Computed values

DFT (PBEsol) run on C54 TiGe2 (Fddd), (001) surface, 10.9 Å film finished: density of states within about 0.2 eV of the Fermi level = 0.730 states/eV per atom
DFT (PBEsol) run on tetragonal Mo2NbW3 (P4/mmm), W-site Mn (next to 8 W), site fraction 1/12 finished: density of states within about 0.4 eV of the Fermi level = 0.565 states/eV per atom, spin polarisation near the Fermi level = 9.14 %, net spin moment of the cell = 0.824 μB, largest spin moment on one atom = 1.043 μB
r2SCAN meta-GGA run on hexagonal Ag6LaSr2 (10-10) (P6/mmm), film thickness 14.2 Å finished: surface energy = 0.8 J/m²
optB88-vdW run on scandium aluminate perovskite (Pnma), Al-site Hf, site fraction 1/8 (remark: doubtful: differences from other cells or methods may come from unequal k-meshes, smearings or other settings) finished: largest spin moment on one atom = 0.247 μB
HSE06 hybrid DFT run on trigonal Au2NiSc3 (P-3m1), Au-site Pt (site 3 of 3), dopant: Pt, 8.33% finished: density of states within about 0.4 eV of the Fermi level = 0.530 states/eV per atom
PBEsol+U run on orthorhombic CrLaS3 (Pnma) finished: magnetic moment = 0.6 μB per atom
PET-MAD-S 1.6 (machine-learned potential) run on orthorhombic CN5Ta6 (Amm2) finished: formation energy = -1.2 eV per atom
DFT (PBEsol) run on tetragonal Ga9Hf2Sc (P4/mmm), neutral Sc vacancy, 48-atom supercell, elemental reference states finished: formation energy = 2.3 eV